TaMo2 (I4/mmm), Pb substituting for Mo, 1 in 18 by HSE12s → density of states within about 0.4 eV of the Fermi level 0.480 states/eV per atom
Hf2 Se8 Ti1 Zr1 (P3m1), neutral selenium-site vacancy (site 8 of 8), 36-atom simulation cell by r²SCAN+D3(BJ) → calculated gap between filled and empty levels 0.000 eV
Bi1 Sb1 Se1 Te2, sheet by PBEsol → electron affinity 4.5 eV
(001)-oriented Mo1 Si4 Ti1 surface (C2/m), film 21.2 angstroms in thickness by OFR2 → work function 4.3 eV